| crystal | symmetry | functional | CIELAB lightness | CIELAB a* | b* (CIELAB color) | CIE 1976 a,b chroma |
|---|---|---|---|---|---|---|
| Ag₆Ga | No. 148 | r2SCAN | 94 | -2 | 13 | 13 |